Calculated properties

According to PBEsol on r2SCAN+rVV10 geometries, a vacuum-separated HfO2 (112) slab containing 8 cation planes and constructed from the tetragonal structure (space group P42/nmc) (indexed on a 3.6 × 3.6 × 5.2 Å cell, with 3 × (O added as a peroxide) on each face per 36 Å² cell) (remark: not checked against measurements) has an energy of the crystal that it was cut from relative to the bulk monoclinic (P21/c) phase of 134.8 meV per cation.
At the r2SCAN on r2SCAN+rVV10 geometries level, a free-standing (110) slab of cubic (Fm-3m) ZrO2 with 5 cation layers (bare, held to its symmetry) (remark: not checked against measurements) shows an energy of the crystal that it was cut from relative to the bulk monoclinic (P21/c) phase of 167.6 meV per cation.
According to one-shot HSE06 on r2SCAN+rVV10 orbitals and geometries, a free-standing (011) slab of polar orthorhombic (Pca21) Hf0.5Zr0.5O2 with 8 cation layers (polar axis c, Hf and Zr in alternate planes, with 1 × (O replaced by 2 Cl) on each face per 37 Å² cell, faces named by its polarization as cut) (remark: not checked against measurements) has an energy of the crystal that it was cut from relative to the bulk monoclinic (P21/c) phase of 66.1 meV per cation.